First-principles data

TbPt2Cu3 in P6/mmm, No. 191, (11-20) surface plane by DFT-r2SCAN → vacuum work function 4.19 eV
Y4ZnTe3 in Cmcm, No. 63, (0 1 0) surface plane by r²SCAN+rVV10 → vacuum work function 3.39 eV
NbSiSb in P4/nmm, (001) surface by DFT-r2SCAN → vacuum work function 4.89 eV
dhcp praseodymium, (20-21) surface plane by DFT-r2SCAN → vacuum work function 3.05 eV; vs experiment: Pr (P63/mmc): work function 2.7 eV (value at 0 K)
Nb2Cr2C3 in C2/m, No. 12, (1 0 1) surface plane by DFT-r2SCAN → vacuum work function 3.81 eV
CaPrSi3 in Cmcm, No. 63, (0 0 1) surface plane by DFT-r2SCAN → vacuum work function 3.32 eV
LuWN2 in Pnma, No. 62, (0 1 2) surface plane by r²SCAN+rVV10 → vacuum work function 4.03 eV
LiMg3Hg in Cmcm, No. 63, (1 5 1) surface plane by DFT-r2SCAN → vacuum work function 3.90 eV